Simulation summary

crystal & case & functional & remark & transition-state energy referenced to the reactants at infinite separation [eV] & activation barrier from the adsorbed state [eV] & shift of the transition-state energy by the inhibitor, inhibited less uninhibited surface, each at its best site [eV] & energy change of reaction from isolated reactants to adsorbed products [eV] \\
\hline
amorphous SiO2 with 4.1 OH per nm² & reaction O-H* + Ru(cymene)(chd) → O-Ru(chd)(cymene·H)* (Ru(cymene)(chd) = (1,3-cyclohexadiene)(p-cymene)ruthenium) at a full inhibitor layer of (dimethylamino)trimethylsilane (bound by SiMe3(NMe2) + H* → SiC3H9* + C2H7N; 2.8 per nm²), less one molecule per cell,, 1.45 nm² cell & r2SCAN+rVV10 & not checked against measurements; one patch of a glass that a learned potential made; the slab has a lower form & 1.47 & 2.37 & 1.18 & 0.34 \\